DFT results

Crystal & Case & Functional & Remark & Result \\
\hline
reaction CrO(OH)(g) + e⁻ → Cr(OH)⁻(g) + O(g) & - & ωB97M-V//ωB97X-D3(BJ) & not checked against measurements; unsure, as CCSD(T) disagrees & thermodynamic energy threshold E$_{thr}$ at 0 K 4.34 eV \\
orthorhombic Pca2_1 HfO$_2$ doped with Sn on 3.12% of the cation sites, with uncompensated vacancies on 1.56% of the O sites & stress-free, one quasi-random Hf31SnO63 cell, uniform polarization reversal through the tetragonal structure & DFT (r2SCAN) & not checked against measurements & ferroelectric switching energy barrier 74.0 meV per formula unit; energy of the polarization-reversed state with respect to the starting state, for a fixed dopant arrangement 28.9 meV per formula unit; spontaneous polarisation along c, taken as half the switched charge 47.9 μC cm⁻² \\
amorphous indium zinc oxide with an atomic In:Zn ratio of 1:3 & O atom (neighbours Zn at 1.84 Å (which has 3 O), Zn at 2.00 Å (4 O), Zn at 2.04 Å (4 O), Zn at 2.06 Å (4 O); 2.66 Å from the defect) at an O vacancy holding two H (charge +1; as two H on metals; the missing O was bonded to 4 Zn; nearest metals Zn at 1.7 Å, Zn at 2.0 Å, Zn at 2.5 Å, Zn at 3.2 Å and Zn at 3.5 Å) & DFT (r2SCAN) & a learned potential made the glass; the structure isn't a minimum in HSE06; this form is never the stable one in HSE06 & isotropic component of the ¹⁷O hyperfine tensor -18.4 MHz; ¹⁷O hyperfine principal value (smallest in magnitude) -5.9 MHz; intermediate-magnitude principal component of the oxygen-17 hyperfine interaction -6.1 MHz; largest-magnitude principal component of the oxygen-17 hyperfine interaction -43.0 MHz \\
surface decomposition of SiH$_2$F$_2$* to SiHF$_2$* + H* on the Si termination of tetragonal-phase MoSi$_2$(112) & - & rev-vdW-DF2 & not checked against measurements & reaction energy at infinite separation of the adsorbed species -1.02 eV \\
MgCu2-type HfMo$_2$ & r2SCAN structure & DFT (r2SCAN) & - & ρ₀λ figure of merit in the constant-mean-free-path approximation 12.1 ×10⁻¹⁶ Ω m² \\
amorphous Si$_3$N$_4$ with surface densities of 4.3 NH$_2$ and 4.3 NH per nm² & reaction [C2H3O2]* + MoO2Cl2 → Cl* + [C2H3O2]MoO2Cl at a full inhibitor layer of acetic acid (bound by AcOH + NH2* → C2H3O2* + NH3; 4.3 per nm²), less one molecule per cell,, 1.16 nm² cell & optB88-vdW//r2SCAN+rVV10 & not checked against measurements; from a constrained structure, not a true saddle; its edge-sharing tetrahedra may be unusually reactive; one patch of a glass that a learned potential made; the slab has a lower form & ΔE‡ relative to the separated reactants 0.53 eV; E$_{TS}$ − E$_{IS}$, with the adsorbed state as initial state (IS) 1.82 eV \\
CuInP$_2$S$_6$ monolayer (CuInP$_2$S$_6$-type) & at +1% biaxial strain, relaxed from a polar start, dipole pointing up & r2SCAN+rVV10 & not checked against measurements & a 6.147 angstrom; thickness from atomic positions (z$_{max}$ − z$_{min}$) 3.34 angstrom; out-of-plane 2D polarization (positive upward) 4.330 pC/m; vacuum-to-vacuum electrostatic potential step (top minus bottom) 0.489 V; mean in-plane 2D stress (positive if tensile) 0.94 N/m \\
gas-phase reaction SiPh(NMe2)3 → Si(NMe2)3 + Ph & - & PBE0-D3(BJ) & not checked against measurements & bond dissociation energy at 298 K (as an enthalpy) 414.8 kJ mol⁻¹; ΔS$_{rxn}$ at 298 K and 1 bar 210 J/(mol K) \\
the gas-phase dissociative ionization e⁻ + ZrCl3(OtBu) → ZrCl3 + OtBu⁺ (rearranged) + 2 e⁻ & - & PBE0-D3(BJ)//ωB97X-D3(BJ) & not checked against measurements & thermodynamic energy threshold E$_{thr}$ at 0 K 10.93 eV \\
gaseous Sn(hfac)2 & hfac: hexafluoroacetylacetonato & PBE0-D3(BJ) & - & min. d(Sn-O) (central atom–ligand) 2.161 angstrom; maximum Sn-O distance between the central atom and its ligands 2.300 angstrom; IAO atomic charge at the Sn centre 1.05 e; Bader partial charge on the Sn centre 1.50 e \\
L12 LuGa$_3$ & (001) top surface, current along [100], single crystal with fully diffuse surfaces & r2SCAN + a Boltzmann size-effect model & not checked against measurements; its bulk resistivity comes from a calculation that missed its lab check & resistivity of a 5 nm wide square wire at 295 K 31.5 uOhm cm; resistivity of a 10 nm wide square wire at 295 K 21.9 uOhm cm; resistivity of a 20 nm wide square wire at 295 K 17.0 uOhm cm \\
amorphous InGaZnO4 & reaction Ga-O + HF → Ga-F + H-O of one molecule with one Ga-O bond, at one 1.84 Å bond picked for a low transition state, with the attacked Ga bonded to 4 O, and the leaving O to 3 Ga at angles of 114° and 152° to the bond & rev-vdW-DF2 on r2SCAN+rVV10 geometries & the same calculation in r2SCAN+rVV10 missed its lab check on reaction energies; a learned potential made the glass; other bonds change too; the search is unsure in glasses with a metal; the molecule falls apart with no barrier; the attacked bond doesn't fully break & reaction energy relative to the gas-phase molecule and the pristine glass (negative = exothermic) -0.52 eV \\